{"compound": "CoFe₂Ni", "space_group": "#123", "system": "substitutional Au impurity at the Co site, with 12.5% gold", "method": "PBEsol", "lattice constant a [Å]": 3.557, "unit cell dimension c [Å]": 3.478, "⟨dNN⟩ (dopant site, 12-fold coordination) [Å]": 2.567, "relative change in volume per atom [%]": 2.358}
{"compound": "CSi", "space_group": "#187", "system": "substitutional Al impurity at the Si site (site 1 of 2), 1 of 18 replaced", "method": "rev-vdW-DF2", "lattice constant a [Å]": 3.112, "unit cell dimension c [Å]": 6.516, "⟨dNN⟩ (dopant site, 3-fold coordination) [Å]": 1.881, "relative change in volume per atom [%]": -0.937}
{"compound": "ordered In₀.₅Ga₀.₅Se₀.₅Te₀.₅", "space_group": "#6", "method": "PBE+D3(BJ)", "lattice constant a [Å]": 7.030, "lattice parameter b [Å]": 4.044, "unit cell dimension c [Å]": 8.607, "theoretical density [g cm⁻³]": 5.513, "average nearest-neighbor distance ⟨dNN⟩ [Å]": 2.587, "lattice angle β of the conventional cell [deg]": 105.7}
{"compound": "Co₂FeNi", "space_group": "#123", "system": "substitutional Zn impurity at the Ni site, with 25% zinc", "method": "PBE", "lattice constant a [Å]": 3.556, "unit cell dimension c [Å]": 3.547, "⟨dNN⟩ (dopant site, 12-fold coordination) [Å]": 2.534, "relative change in volume per atom [%]": 1.248}